Calculated properties

Li4OBrI (space group I4mm)
functional: DFT (PBEsol)
cell volume per atom: 16 Å3/atom